Calculated properties

Task: estimate the r2SCAN result for Mg_Y⁰ in trigonal Mg₃Y₃Au₂Cu (P31m) (27-atom cell, from the pure elements).
Answer: formation energy E_f 0.87 eV

Q: What does AM05 give for a neutral C interstitial in Ca2Zn3GaGe4 (P-4m2) (30-atom cell, from the pure elements) (remark: doubtful: it includes the strain energy of another functional's geometry)?
A: The formation energy E_f is 2.72 eV.

Q: What does PET-OMat-S (machine-learned potential) give for V_Cr⁰ in tetragonal LuCr₄Al₈ (I4/mmm) (26-atom cell, from the pure elements)?
A: The formation energy E_f is 1.30 eV.

Task: estimate the PBEsol result for a neutral H interstitial in Hf6FeNi (C2/m) (32-atom cell, from the pure elements).
Answer: formation energy E_f -0.72 eV

Task: estimate the N12 result for V_O⁰ in cubic Ba₂ZrPdO₆ (Fm3̄m) (40-atom cell, from the pure elements).
Answer: formation energy E_f 2.18 eV

Task: estimate the LDA result for V_S⁰ (next to 1 Hf and 2 Nb) in monoclinic SnHfNb₂S₈ (P2/m) (24-atom cell, from the pure elements) (remark: doubtful: it includes the strain energy of another functional's geometry).
Answer: formation energy E_f 2.77 eV

Task: estimate the PET-OMat-S (machine-learned potential) result for Hᵢ⁰ in monoclinic MgMnBi₂S₄Cl₂ (C2/m) (30-atom cell, from the pure elements) (remark: not the ground state).
Answer: formation energy E_f 1.15 eV

Q: What does r2SCAN give for Co_Sc⁰ in cubic ScHfIrCo (F4̄3m) (32-atom cell, from the pure elements)?
A: The formation energy E_f is 1.98 eV.

Q: What does OFR2 give for a neutral In interstitial in In4Al3PAs6 (R3m) (42-atom cell, from the pure elements) (remark: doubtful: it includes the strain energy of another functional's geometry)?
A: The formation energy E_f is 3.11 eV.

Q: What does HSE06 give for V_Au⁰ in orthorhombic AuCu₅ (Cmmm) (36-atom cell, Au-rich) (remark: doubtful: it includes the strain energy of another functional's geometry)?
A: The formation energy E_f is 1.26 eV.

Q: What does mBEEF give for a neutral S vacancy in SrCaSSe (R3m) (28-atom cell, from the pure elements) (remark: doubtful: it includes the strain energy of another functional's geometry)?
A: The formation energy E_f is 5.27 eV.

Task: estimate the r2SCAN result for Cᵢ⁰ in L12 Ni₃Al (32-atom cell, Ni-rich).
Answer: formation energy E_f 0.06 eV

Task: estimate the PBEsol result for a neutral Sn vacancy in Ti3SnN (Cmcm) (30-atom cell, from the pure elements).
Answer: formation energy E_f 3.00 eV

Task: estimate the MACE-MPA-0 (machine-learned potential) result for V_Se⁰ (site 2 of 2) in orthorhombic ordered ZnSe₀.₅Te₀.₅ (Pmm2) (24-atom cell, from the pure elements).
Answer: formation energy E_f 3.36 eV

Task: estimate the rev-vdW-DF2 result for Pt_Sn⁰ in tetragonal Pt₉InSn₂ (P4/mmm) (24-atom cell, from the pure elements) (remark: doubtful: it includes the strain energy of another functional's geometry).
Answer: formation energy E_f 1.44 eV

Task: estimate the MACE-MPA-0 (machine-learned potential) result for V_K⁰ in orthorhombic RbKAlF₅ (Pmmm) (32-atom cell, from the pure elements).
Answer: formation energy E_f 4.09 eV